Pt at the fcc Rh Σ5 (310)[001] symmetric tilt GB, 1 solute atom per 0.91 nm² by PBEsol (remark: only its sign in r2SCAN was checked against measurements) -> Rice-Wang change in the work of separation per solute atom (negative if embrittling) (solute at its most stable site on either fracture surface) -0.17 eV
CoSi2, open step along [11-2] on the (111) surface, fluorite structure, unreconstructed, terrace ending in a whole Si-Co-Si layer, one layer high, from the vicinal (597) surface with terraces 13.2 Å wide, second lowest-energy edge termination in PBEsol at midway chemical potentials, whose least coordinated atom is Si with 5 neighbours, stoichiometric by r²SCAN+rVV10 on rescaled PBEsol geometries (remark: such dipoles came out smaller than the few measured ones) -> step dipole moment per period (positive if it lowers the work function) 0.536 D
Ga atom inserted into amorphous LaAlO₃, mean of per-cell minimum-energy sites by r2SCAN (remark: not checked against measurements; a learned potential made the glass; charge or spin leaves the guest in some cells) -> transition level above valence band (+1/0) 3.62 eV
(101)-oriented alpha-cristobalite SiO₂ with 4.9 Q3 Si-OH surface sites per nm², band of the Si-O stretch of OH bonded to Si (2 modes per cell) at the reacting site after the step Hf-O-H* + SiH(NMe2)3 → Hf-O-SiH(NMe2)2* + HNMe2 (earlier: HfCl4 binds at O-H and loses Cl as HCl, then H2O replaces the grafted group's Cl with OH, releasing HCl (three times)), 1.6 nm² surface cell by r²SCAN+rVV10 (remark: such values missed their lab check in r2SCAN+rVV10; the product may have lower forms) -> harmonic wavenumber (intensity-weighted mean) 969 cm-1, harmonic wavenumber with D in place of H 966 cm-1
4H-silicon carbide, substitutional palladium impurity at the silicon site (Pd_{Si}), 4H, Si(h) site, q = +2 by HSE06 (remark: from a small supercell, whose images affect the defect strongly) -> distance from Pd to C (the 3 nearest C) 2.00 Å, stretching force constant between Pd and C (the 3 nearest C) 7.7 eV/Å², distance from Pd to C (the 4th nearest C) 2.02 Å, stretching force constant between Pd and C (the 4th nearest C) 7.3 eV/Å²
amorphous In-Ga-Zn-O (In:Ga:Zn = 3:1:1), O atom (bonded to 1 Ga and 2 Zn at 1.81 to 1.91 Å), no defects, quench #6 by r²SCAN with semicore states (remark: such values missed their lab check; a learned potential made the glass) -> quadrupole coupling C_Q of ¹⁷O 5.18 MHz
zinc-blende gallium arsenide in F-43m, cubic, lithium interstitial defect (Liᵢ), charge +1, Td symmetry, atom: the defect's Li, with 4 As and 6 Ga as neighbours by r2SCAN -> single-atom (Einstein) wavenumber (stiffest axis, with all other atoms held) 361 cm-1, single-atom (Einstein) wavenumber (middle axis, with all other atoms held) 359 cm-1, single-atom (Einstein) wavenumber (softest axis, with all other atoms held) 357 cm-1
Ir on Nb's site in amorphous NbN, mean over sites by RPBE on r²SCAN geometries (remark: not checked against measurements; a learned potential made the glass; some hops don't start from their lowest state; sites were chosen for an easy hop of the host's atom) -> binding energy to a neighbouring Nb vacancy (positive if they attract) -0.29 eV